We ran optB86b-vdW on Mn4CoPtNi4 (P4/m) (+2% biaxial strain parallel to (001)) (remark: not the ground state) and found that its magnetic moment is 1.64 Bohr magnetons per atom.
When rutile VO2 (P42/mnm) (-2.25% uniaxial strain along [110]) is calculated with r2SCAN, the a is 4.487 Å, the length of lattice vector c is 2.853 Å, the D_calc is 4.795 g/cc, the mean NN distance is 1.898 Å, the d_min(O–first shell) is 1.884 Å and the d_max from O to its first coordination shell is 1.926 Å. When unstrained VO2 (C4 (rutile type), P42/mnm) is measured, the density is 4.65 g/cm³. When unstrained VO2 (rutile, P42/mnm) is measured, a = 4.53, c = 2.869 Å (high-temperature tetragonal phase).